{"formula": "O-precovered Ru(0001) (0.25 ML, hcp sites, 2×2)", "case": "surface Ru atom (bonded to 9 Ru, and to O of the adsorbate; 1.2 Å below the adsorbate-free surface's top heavy atom) beside intact adsorbed MeOH, adsorption density 0.99 nm⁻²", "xc": "RPBE ΔSCF on r2SCAN+rVV10 geometries", "Ru 3d5/2 core-level binding energy (CLBE, Fermi-level reference, aligned to one measured peak) [eV]": 279.72, "Ru 3d5/2 relative binding energy (substrate line set to zero) [eV]": -0.28}
{"formula": "bare RuAl(110)", "case": "surface Ru atom (bonded to H, 6 Al and 4 Ru; level with the adsorbate-free surface's top heavy atom; one of 4 alike) beside reacted Si2H6 (split into 2 × SiH (on Ru) and 4 × H (on Ru)), coverage 1.00 per nm²", "xc": "RPBE ΔSCF on r2SCAN+rVV10 geometries", "remark": "its lab check passed, but had no case like this; its calibration, in a metal, may not carry over; other products may be lower", "Ru 3d5/2 core-level binding energy (CLBE, Fermi-level reference, aligned to one measured peak) [eV]": 278.67}
{"formula": "OH-terminated α-cristobalite SiO₂(101) bearing 4.9 single Si–OH groups per square nanometer", "case": "Ru atom (in HRu; bonded to H, and to 3 O of the surface) of the adsorbed product of the step O-Ru(C5H5)* + H2 → O-RuH* + CpH (earlier: RuCp2 binds at O-H and loses Cp as CpH), adsorption density 0.61 nm⁻²", "xc": "PBEsol ΔSCF on r2SCAN+rVV10 geometries", "remark": "its lab check passed, but had no case like this; its calibration, in a metal, may not carry over; the product may have lower forms; about the mean of a spin-split line; less sure for a transition metal in a compound", "ruthenium 3d5/2 ionisation energy referred to the adsorbate-free surface's vacuum level after calibration against a single measured line [eV]": 286.01}